HgGa4As4S(11-20) surface (space group No. 160), 4.0 Å thick layer
functional: DFT-r2SCAN
remark: doubtful: the cells may differ in a second way, such as a distortion that only some of them made, so their differences needn't come from the stated change
surface energy: 0.45 J/m²

In2GaAlSe6(010) surface (space group No. 15), 8.2 Å thick layer
functional: r2SCAN+rVV10
surface energy: 0.35 J/m²

FeIr2Pd (space group R3m), (11-20) surface, 8.1 Å film
functional: MACE-MPA-0 (machine-learned potential)
surface energy: 2.36 J/m²

Pd7Ag6 (space group R-3m), (10-11) surface, 4.4 Å film
functional: HSE12s
remark: doubtful: it includes the strain energy of another functional's geometry
surface energy: 1.01 J/m²

VRu2Ga(110) surface (space group No. 225), 8.4 Å thick layer
functional: DFT-PBEsol
surface energy: 2.65 J/m²

Ag6ZnGa5(010) surface (space group No. 12), 4.4 Å thick layer
functional: DFT-r2SCAN
surface energy: 0.88 J/m²

Cd2ZnSeTe2(100) surface (space group No. 36), 19.8 Å thick layer
functional: DFT-r2SCAN
surface energy: 0.27 J/m²

Tl2ZnF4(100) surface (space group No. 139), 8.2 Å thick layer
functional: DFT (LDA)
surface energy: 0.36 J/m²